Simulation summary

LuS2Tl (space group R-3m) / HSE06+D3 / calculated least direct gap: 3.19 eV / calculated band gap with spin-orbit coupling: 1.55 eV / density: 7.65 g/cm³ / energy above competing phases: -41 meV/atom
AgI2Na (space group I41/amd) / r²SCAN / electronic permittivity by r2SCAN: 4.52
Al7CrNiV (space group I4/mmm) / r²SCAN / volume: 14.1 Å³ per atom
CCdN2 (space group R-3m) / an optimally tuned hybrid (PBE-based) / tuned share of exact exchange at short range: 26.0 % / spread of the Wannier function that it's tuned on: 1.37 Å²
Au2C4HgN4 (space group C2/m) / r2SCAN+rVV10 / net magnetic moment: 0.00 μB per atom
KTe2Cl (space group Cmcm) / optB86b-vdW / volume: 31.9 Å³ per atom
HfSe4Th (space group P2/c) / r2SCAN+rVV10 / net magnetic moment: 0.00 μB per atom
Hf2InNbO8 (space group P1) / r2SCANh / calculated band gap: 4.32 eV